DFT results

1. amorphous SiO2 film surface with an areal OH density of 4.1/nm², tris(acetylacetonato)ruthenium adsorbed on a full inhibitor layer of (dimethylamino)trimethylsilane (bound by SiMe3(NMe2) + H* → SiC3H9* + C2H7N; 2.8 per nm²), less one molecule per cell,, A = 1.45 nm² per cell: transition-state theory on optB88-vdW//r2SCAN+rVV10 (remark: not checked against measurements; crowded by its periodic images; one patch of a glass that a learned potential made; the slab has a lower form; with estimated vibrations) Arrhenius activation energy Ea,des for desorption of the intact molecule, T = 250 °C 1.07 eV, log10(k_des/s⁻¹) for molecular desorption at 150 °C 6.5, log10(k_des/s⁻¹) for molecular desorption at 250 °C 9.0, log10(k_des/s⁻¹) for molecular desorption at 350 °C 10.6
2. bare TiN(100), bis(ethylcyclopentadienyl)ruthenium adsorbed on a full inhibitor layer of aniline (bound by aniline → C6H6N* + ½ H2; 4.5 per nm²), less one molecule per cell,, 1.78 nm² cell: transition-state theory on optB88-vdW//r2SCAN+rVV10 (remark: not checked against measurements; its electronic state is in doubt; with estimated vibrations) Arrhenius activation energy Ea,des for desorption of the intact molecule, T = 250 °C 0.95 eV, log10(k_des/s⁻¹) for molecular desorption at 150 °C 7.0, log10(k_des/s⁻¹) for molecular desorption at 250 °C 9.1, log10(k_des/s⁻¹) for molecular desorption at 350 °C 10.6
3. bare tungsten(110), H2O adsorbed on a full inhibitor layer of butanal (bound by butanal → C4H7O* + ½ H2; 4.0 per nm²), A = 1.48 nm² per cell: transition-state theory on r2SCAN+rVV10 (remark: this method missed its lab check on layers' densities and losses) Arrhenius activation energy Ea,des for desorption of the intact molecule, T = 250 °C 0.71 eV, log10 of the desorption prefactor of the molecularly adsorbed species in s⁻¹ at 250 °C 17.2, log10(k_des/s⁻¹) for molecular desorption at 150 °C 8.7, log10(k_des/s⁻¹) for molecular desorption at 250 °C 10.4, log10(k_des/s⁻¹) for molecular desorption at 350 °C 11.4, log10(k_des/s⁻¹) for molecular desorption at 450 °C 12.2
4. bare molybdenum(110), MoOCl4 adsorbed on a full inhibitor layer of trimethoxy(propyl)silane (bound by Si(nPr)(OMe)3 → SiC5H13O2* + CH2O* + ½ H2; 2.0 per nm²), A = 1.54 nm² per cell: transition-state theory on optB88-vdW//r2SCAN+rVV10 (remark: not checked against measurements; with estimated vibrations) Arrhenius activation energy Ea,des for desorption of the intact molecule, T = 400 °C 3.25 eV, log10(k_des/s⁻¹) for molecular desorption at 250 °C -13.8, log10(k_des/s⁻¹) for molecular desorption at 400 °C -6.8, log10(k_des/s⁻¹) for molecular desorption at 550 °C -2.3
5. clean a-Al2O3 surface, tetrakis(dimethylamido)hafnium adsorbed on a full inhibitor layer of (dimethylamino)trimethylsilane (bound by SiMe3(NMe2) → SiC4H12N* + CH3*; 0.9 per nm²), A = 1.11 nm² per cell: transition-state theory on ωB97M-V//r2SCAN+rVV10 (remark: not checked against measurements; one patch of a glass that a learned potential made; with estimated vibrations) Arrhenius activation energy Ea,des for desorption of the intact molecule, T = 250 °C 1.13 eV, log10(k_des/s⁻¹) for molecular desorption at 150 °C 5.6, log10(k_des/s⁻¹) for molecular desorption at 250 °C 8.2, log10(k_des/s⁻¹) for molecular desorption at 350 °C 9.9
6. bare ruthenium(0001), MoCl5 adsorbed on a full inhibitor layer of 3-hexyne (bound by hexyne → C6H9* + ½ H2; 3.2 per nm²), A = 1.57 nm² per cell: transition-state theory on r2SCAN+rVV10 (remark: not checked against measurements; each molecule is taken to wait as the bound ion; the adsorbed precursor is ionized, so this holds only at about one per cell; with estimated vibrations) Arrhenius activation energy Ea,des for desorption of the intact molecule, T = 400 °C 1.52 eV, log10 of the desorption prefactor of the molecularly adsorbed species in s⁻¹ at 400 °C 16.8, log10(k_des/s⁻¹) for molecular desorption at 250 °C 2.2, log10(k_des/s⁻¹) for molecular desorption at 400 °C 5.5, log10(k_des/s⁻¹) for molecular desorption at 550 °C 7.5
7. amorphous HfO2 film surface with an areal OH density of 6.7/nm², bis(cyclopentadienyl)dimethylhafnium adsorbed on a full inhibitor layer of bis(dimethylamino)dimethylsilane (bound by SiMe2(NMe2)2 + H* → SiC4H12N* + C2H7N; 1.7 per nm²), A = 1.19 nm² per cell: transition-state theory on HSE06-D3(BJ)//r2SCAN+rVV10 (remark: not checked against measurements; one patch of a glass that a learned potential made; with estimated vibrations) Arrhenius activation energy Ea,des for desorption of the intact molecule, T = 250 °C 0.63 eV, log10(k_des/s⁻¹) for molecular desorption at 150 °C 10.3, log10(k_des/s⁻¹) for molecular desorption at 250 °C 11.8, log10(k_des/s⁻¹) for molecular desorption at 350 °C 12.7
8. a-Si3N4 slab terminated by NH2 (4.3 nm⁻²) and NH (4.3 nm⁻²), trimethylaluminium adsorbed, A = 1.16 nm² per cell: transition-state theory on ωB97M-V//r2SCAN+rVV10 (remark: not checked against measurements; one patch of a glass that a learned potential made; the slab has a lower form) Arrhenius activation energy Ea,des for desorption of the intact molecule, T = 250 °C 1.54 eV, log10(k_des/s⁻¹) for molecular desorption at 150 °C 0.6, log10(k_des/s⁻¹) for molecular desorption at 250 °C 4.1, log10(k_des/s⁻¹) for molecular desorption at 350 °C 6.5, log10(k_des/s⁻¹) for molecular desorption at 450 °C 8.2